DFT results

| Formula | Space group | Case | Functional | Volume [Å³/atom] |
|---|---|---|---|---|
| AlGaPSb | P3m1 | - | WC | 24.6 |
| L11 CuNi | R-3m | at a pressure of 4 GPa | r²SCAN+rVV10 | 10.5 |
| CdCaGe | P-62m | - | PET-OMAD-S (machine-learned potential) | 22.3 |
| La2Mn2O3Se2 | I4/mmm | no spin | DFT (PBEsol) | 15.2 |